{"compound": "Σ3 (111)[1-10] symmetric tilt grain boundary of CsCl-structured NiAl with substitutional Al on Ni sites", "system": "number of solute atoms per unit GB area = 1.76 nm⁻²", "method": "RPBE", "remark": "not checked against measurements", "segregation energy from the same sort of site in bulk NiAl (negative if bound) (most stable site) [eV]": -0.69}